Calculated properties

With LDA on rescaled PBEsol geometries, we obtain for the open step along [11-2] on the Ti-terminated (111) surface of cubic titanium(III) nitride (Fm-3m, cubic) (step one layer high on the unreconstructed (7 11 9) vicinal surface (terrace width 13.4 Å), edge termination ranked second in PBEsol energy at midway μ, least-coordinated atom Ti, 2-fold, same composition as bulk and terraces) (remark: such dipoles came out smaller than the few measured ones) a step dipole moment per period (positive if it lowers the work function) of 0.985 D.

With r²SCAN+rVV10 on rescaled PBEsol geometries, we obtain for the [011] step on the (100) surface of cubic platinum (Fm-3m, cubic) (no reconstruction, monolayer-high, from the (7 -1 1) vicinal surface with 9.7 Å wide terraces) (remark: such dipoles came out smaller than the few measured ones) a step dipole moment per period (positive if it lowers the work function) of 0.063 D.